Computed values

| formula | space group | system | theory | remark | result | observed |
|---|---|---|---|---|---|---|
| Heusler ZnCo2Ge | - | - | DFT (PBEsol) | - | density 9.374 g/cm³; mean distance to the nearest neighbour 2.451 Å; lattice constant a 5.660 Å; mean distance from the Zn site to its 8 nearest neighbours 2.451 Å | a = 5.74 Å (MnCu2Al type) |
| ZrMoMn2Ru4 | R-3m, no. 166 | under biaxial strain of +1.5% in the (0001) plane | DFT-LDA | - | magnetic moment 0.99 μB per atom | - |
| AlB3N4 | Pmm2 | - | HSEsol | - | calculated band gap 3.85 eV | - |
| K2GeF6 | P-3m1 | +0.75% uniaxial strain along [0001] | DFT-LDA | doubtful | hole mass (harmonic mean over directions) 4.779 m_e | - |